Ti$_{2}$MoVN$_{4}$ [P3m1] by MACE-MPA-0 (machine-learned potential) → bulk modulus 353 GPa